Computed values

CaCuAuSn$_{2}$ (No. 1); DFT-HSE06; calculated bandgap energy 0.0 eV
BaCaRu2O6 (Pmn21), at 7.5 GPa; DFT (LDA); calculated bandgap energy 0.0 eV
ordered In$_{0.625}$Ga$_{0.375}$As (No. 25), Pmm2 order with 54% unlike pairs; LAK; calculated bandgap energy 0.6 eV
Co$_{3}$CuIn$_{4}$ (No. 156); PBEsol+DMFT; calculated bandgap energy 0.0 eV